cubic BaPbO3 (space group Pm-3m) was studied in DFT-r2SCAN, where its net moment equals 0.00 μB per atom. Within r²SCAN+rVV10, thortveitite-type Sc2Ge2O7 is found to have a net moment of 0.00 μB per atom. Within DFT-r2SCAN, Cu4SiAsSe4 (space group I-4, No. 82) is found to have a net moment of 0.00 μB per atom. Within DFT-r2SCAN, Li2YScCO2 (space group R3m) is found to have a net moment of 0.00 μB per atom.